| formula | space group | system | method | result |
|---|---|---|---|---|
| tau-MnAl | P4/mmm | Ag substituting for Mn, 1 in 16 | r²SCAN | lattice constant a 2.724 Å; lattice constant c 3.681 Å; mean distance from the doped site to its 12 nearest neighbours 2.735 Å; change in volume per atom 1.828 % |
| CaAg2Ga2 | #129 | - | PBEsol | lattice constant a 4.282 Å; lattice constant c 10.94 Å; density 6.546 g/cm³; mean distance to the nearest neighbour 2.697 Å; shortest distance between two atoms 2.503 Å |
| dicobalt carbide (Co2C) | #58 | substitutional Sn impurity at the Co site, 1 in 16 | r²SCAN | lattice constant a 4.139 Å; lattice constant b 4.513 Å; lattice constant c 2.960 Å; mean distance from the doped site to its 3 nearest neighbours 2.446 Å; change in volume per atom 3.680 % |
| La6SnBi | #123 | substitutional In impurity at the Sn site, 1 in 4 | r²SCAN | lattice constant a 5.058 Å; lattice constant c 10.12 Å; mean distance from the doped site to its 12 nearest neighbours 3.584 Å; change in volume per atom 0.212 % |